With rev-vdW-DF2, we obtain for AlSbSiS (No. 156) a C33 of 25.83 GPa, a C44 of 7.56 GPa and an isotropic Poisson ratio (VRH) of 0.255.
Calculations on BaPb2SnTe4 (No. 123) with MACE-MPA-0 (machine-learned potential) yield a frequency of the lowest Γ-point optical mode (negative values denote imaginary frequencies) of -59.92 cm^-1.
With PET-MAD-S 1.6+D3(BJ) (machine-learned potential), we obtain for Rb2AuH5 (No. 107) (+2.4% biaxial strain in the (001) plane) a frequency of the lowest Γ-point optical mode (negative values denote imaginary frequencies) of 72.85 cm^-1.
With r2SCAN+SOC, we obtain for NbIrSi (F-43m) (remark: doubtful) a directionally averaged hole effective mass (harmonic mean) of 0.438 m0.
With GGA-PBEsol, we obtain for Rb2NaInF6 (No. 87) (+3.6% biaxial strain in the (110) plane, other dimensions held) (remark: doubtful: the cell may not be fully relaxed) a frequency of the lowest Γ-point optical mode (negative values denote imaginary frequencies) of 11.64 cm^-1.
With GGA-PBEsol, we obtain for BaSrGa4 (F-43m) a bulk modulus B of 46 GPa.
Calculations on MgMoRh2 (No. 123) with LDA (remark: doubtful) yield a Fermi-surface average of v_F of 5.047 10⁵ m/s.
With r2SCAN+D3(BJ), we obtain for RbCa2Cl5 (Immm) a frequency of the lowest Γ-point optical mode (negative values denote imaginary frequencies) of 50.06 cm^-1, a mean electronic dielectric constant ε_∞ of 2.782 and a direction-averaged n(0) of 1.668.
Calculations on Ni2Ag3 (R-3m) with GGA-PBEsol yield a volume of 14.2 A^3/atom.
With r²SCAN, we obtain for Al5AsSb4 (I-4) (remark: doubtful) a CBM effective mass of 0.36 m0.
Calculations on CrIrSe (No. 63) (on the lattice of CrIrTe) with vdW-DF2 yield a mean density of states in a window of roughly ±0.2 eV centred on E_F of 0.448 states/eV per atom.
Calculations on MgScCu4 (No. 216) (+2% uniaxial strain along [111], other dimensions held) with LDA yield a mean density of states in a window of roughly ±0.2 eV centred on E_F of 0.526 states/eV per atom, a strain energy E_s of 3.780 meV per atom and a uniaxial stress σ (positive in tension) of 4.132 GPa.
With GGA-PBEsol, we obtain for Sr2OTe (No. 129) (on the lattice of Ba2OTe) a calculated band-gap energy of 2.04 eV.
With AM05, we obtain for Mo3WN4 (No. 187) (+1.6% uniaxial strain along [11-20], other dimensions held) a calculated band-gap energy of 0.00 eV.
With HSE, we obtain for V5Mo2 (I4/mmm) a formation energy from the elements of -0.08 eV per atom.
Calculations on NaIn2I3 (No. 71) with LDA yield a formation energy from the elements of -0.92 eV per atom.
Calculations on MgHg2ZnSe4 (R3m) (+0.8% uniaxial strain along [0001]) with LDA yield a strain energy E_s of 0.339 meV per atom and a uniaxial stress σ (positive in tension) of 0.529 GPa.
Calculations on KNO3 (R3m) with GGA-PBEsol yield a frequency of the lowest Γ-point optical mode (negative values denote imaginary frequencies) of 88.03 cm^-1.
With SevenNet-0 (machine-learned potential), we obtain for CaAl2O4 (P21/m) (+0.8% biaxial strain in the (001) plane) (remark: without LO-TO splitting) a highest-frequency Γ mode without LO–TO splitting of 674 cm^-1.
With PBEsol+DMFT, we obtain for L10 MnPd a largest long-lived d-shell local moment in the paramagnetic state of 3.967 μ_B and a max. d-shell μ_inst of 4.050 μ_B.
With GGA-PBEsol, we obtain for Mg2La2Cu2Si3Ge (C2) (on the lattice of Mg2La2Ag2Si3Ge) a mean density of states in a window of roughly ±0.2 eV centred on E_F of 0.471 states/eV per atom.
Calculations on Ga4AlSb5 (Imm2) with MACE-MPA-0 (machine-learned potential) yield a volume of 29.8 A^3/atom.
With r²SCAN, we obtain for InAlBP3 (No. 8) a frequency of the highest optical mode at Γ in the computed cell of 686.4 cm^-1.
With rVV10, we obtain for PdTe5 (No. 65) (at 1.5 GPa) a volume of 29.8 A^3/atom.